Simulation summary

Compound & System & Theory & Workfunction [eV] \\
\hline
CeTeCl & (001)-oriented film, about 8 Å thick & PBEsol & 4.8 \\
NbTi2Sb & (110)-oriented film, about 10 Å thick (on the ordered crystal's own axes), with Bi for the outermost Sb & HSEsol & 4.3 \\
Ba3Au & (11-20) film, about 14 Å thick, with Cu for the outermost Au & BEEF-vdW & 2.6 \\
Pd2ZrMg & (110)-oriented film, about 9 Å thick, with Ga for the outermost Mg & LDA & 4.0 \\